Calculated properties

When scission of RhF<sub>4</sub>* into RhF<sub>3</sub>* and F* on Si-terminated MnP-type RhSi(011) (cell axes ordered b < a < c) is calculated with rev-vdW-DF2 (remark: the saddle is mainly another motion than the bond's breaking; further bonds break past the saddle), the rhodium-fluorine distance in the activated complex (bond being broken) is 2.17 Å, the imaginary frequency of the transition state (magnitude, rigid slab) is 12 cm-1, the transition-state net Bader charge of the adsorbate is -1.91 e and the ΔE<sub>ZPE</sub>‡ for the forward reaction is -0.01 eV.